According to PBEsol ΔSCF on r2SCAN+rVV10 geometries, a Si atom (bonded to 2 H and 2 I, and to 4 W of the surface) of intact adsorbed SiH2I2 on bare W(110) (coverage 0.88 per nm²) (remark: not checked against measurements; at best metastable, as a reacted form is lower) has an EB(Si 2p3/2) + Φ(adsorbate-free surface) − EB(Si 2p3/2, Si bonded to 2 H and 2 I in SiH2I2 gas) of -2.69 eV. At the PBEsol ΔSCF on r2SCAN+rVV10 geometries level, a Si atom (in H3OSi; bonded to 2 H and O, and to 2 O of the surface) of the adsorbed product of the step O-SiH2(NEt2)* + H2O → O-SiH2(OH)* + HNEt2 (earlier: SiH2(NEt2)2 binds at O-H and loses NEt2 as HNEt2) on surface-hydroxylated m-HfO2(-111) (2.3 OH_t and 2.3 OH_br per nm²) (coverage 0.76 × 10¹⁴ cm⁻²) (remark: not checked against measurements; the product may have lower forms) shows a Si 2p3/2 BE shift relative to Si with 2 H and 2 N neighbors in free SiH2(NEt2)2 molecules of 0.43 eV. According to r2SCAN ΔSCF on r2SCAN+rVV10 geometries, a Si atom (in CH5O3Si; bonded to H, O and C, and to O of the surface) of the adsorbed product of the step O-SiH2Me* + O3 → O-SiHMe(OOOH)* (earlier: SiH3Me binds at O-H and loses H as H2) on OH-terminated α-cristobalite SiO2(101) bearing 4.9 single Si–OH groups per square nanometer (coverage 0.61 × 10¹⁴ cm⁻²) (remark: not checked against measurements; the product may have lower forms) has a core-level Si 2p3/2 binding-energy shift (relative to Si bonded to 3 H and C in gaseous SiH3Me) of 0.80 eV, an initial-state part of the Si 2p3/2 shift (relative to Si bonded to 3 H and C in gaseous SiH3Me) of 1.46 eV and a final-state (screening) part of the Si 2p3/2 shift (relative to Si bonded to 3 H and C in gaseous SiH3Me) of -0.66 eV. At the HSE06 ΔSCF on r2SCAN+rVV10 geometries level, a Si atom (in C3H9Si; bonded to 3 C, and to F of the surface) of reacted SiMe3Cl (split into C3H9Si (on F) and Cl (on Zn)) on fluorinated wurtzite ZnO(10-10), with 11.9 F per nm² (coverage 0.75 per nm²) (remark: not checked against measurements; the surface is metastable, as it has a lower form; other products may be lower) shows a Si 2p3/2 core-electron binding energy shift (ΔCEBE) from the Si site with 3 C and one Cl as bonded neighbours in an isolated SiMe3Cl molecule of 0.39 eV.